formula & symmetry & theory & result \\
\hline
trigonal AcGeRuO$_{6}$ & P$\bar{3}$1c, No. 163 & DFT-r2SCAN & mean Bader basin volume V$_{Bader}$ of Ac 22.4 Å^3; mean Bader basin volume V$_{Bader}$ of Ge 6.1 Å^3; mean Bader basin volume V$_{Bader}$ of Ru 9.9 Å^3; mean Bader basin volume V$_{Bader}$ of O 13.9 Å^3 \\
KMnCrSe3 & P21/m & DFT-r2SCAN & mean Bader basin volume V$_{Bader}$ of K 22.0 Å^3; mean Bader basin volume V$_{Bader}$ of Mn 13.2 Å^3; mean Bader basin volume V$_{Bader}$ of Cr 11.2 Å^3; mean Bader basin volume V$_{Bader}$ of Se 33.1 Å^3 \\
cubic Hf$_{3}$Au & Pm$\bar{3}$n, No. 223 & DFT-r2SCAN & mean Bader basin volume V$_{Bader}$ of Hf 17.4 Å^3; mean Bader basin volume V$_{Bader}$ of Au 28.2 Å^3 \\
orthorhombic Sc$_{5}$Rh$_{6}$Au & Immm, No. 71 & DFT-r2SCAN & mean Bader basin volume V$_{Bader}$ of Sc 9.9 Å^3; mean Bader basin volume V$_{Bader}$ of Rh 20.9 Å^3; mean Bader basin volume V$_{Bader}$ of Au 19.8 Å^3 \\
monoclinic Sc$_{2}$WC$_{2}$ & C2/c, No. 15 & DFT-r2SCAN & mean Bader basin volume V$_{Bader}$ of Sc 10.9 Å^3; mean Bader basin volume V$_{Bader}$ of W 20.3 Å^3; mean Bader basin volume V$_{Bader}$ of C 13.9 Å^3 \\
tetragonal Zr$_{5}$Ru$_{3}$ & P4/mmm, No. 123 & DFT-r2SCAN & mean Bader basin volume V$_{Bader}$ of Zr 15.9 Å^3; mean Bader basin volume V$_{Bader}$ of Ru 22.7 Å^3 \\
triclinic NiV$_{9}$O$_{15}$ & P$\bar{1}$, No. 2 & r2SCAN+U & mean Bader basin volume V$_{Bader}$ of Ni 8.7 Å^3; mean Bader basin volume V$_{Bader}$ of V 7.8 Å^3; mean Bader basin volume V$_{Bader}$ of O 11.5 Å^3 \\
Mg2Al3TiS8 & R-3m & DFT-r2SCAN & mean Bader basin volume V$_{Bader}$ of Mg 6.3 Å^3; mean Bader basin volume V$_{Bader}$ of Al 4.8 Å^3; mean Bader basin volume V$_{Bader}$ of Ti 9.8 Å^3; mean Bader basin volume V$_{Bader}$ of S 29.0 Å^3 \\
Sc4IrAg & F-43m & DFT-r2SCAN & mean Bader basin volume V$_{Bader}$ of Sc 14.4 Å^3; mean Bader basin volume V$_{Bader}$ of Ir 35.1 Å^3; mean Bader basin volume V$_{Bader}$ of Ag 29.9 Å^3 \\
monoclinic La$_{3}$Pd$_{7}$Ge$_{4}$ & C2/m, No. 12 & DFT-r2SCAN & mean Bader basin volume V$_{Bader}$ of La 20.5 Å^3; mean Bader basin volume V$_{Bader}$ of Pd 19.6 Å^3; mean Bader basin volume V$_{Bader}$ of Ge 17.5 Å^3 \\
Y₂Pt₆CuB & R3̄m, rhombohedral & DFT-r2SCAN & mean Bader basin volume V$_{Bader}$ of Y 14.7 Å^3; mean Bader basin volume V$_{Bader}$ of Pt 21.3 Å^3; mean Bader basin volume V$_{Bader}$ of Cu 11.8 Å^3; mean Bader basin volume V$_{Bader}$ of B 5.2 Å^3 \\
hexagonal RbSnP & P6$_{3}$mc, No. 186 & r2SCAN+rVV10 & mean Bader basin volume V$_{Bader}$ of Rb 28.9 Å^3; mean Bader basin volume V$_{Bader}$ of Sn 33.0 Å^3; mean Bader basin volume V$_{Bader}$ of P 30.8 Å^3 \\